Calculated properties

At the HSE06 level, gamma-CuCl(110) surface (11.2-Å-thick slab) shows a calculated band gap of 3.10 eV. When bulk CuCl (F-43m) is measured, the band gap is 3.4 eV (direct).
At the PBEsol level, ordered Sc0.5Ga0.5N (R-3m) shows a formation energy per atom of -1.10 eV atom⁻¹.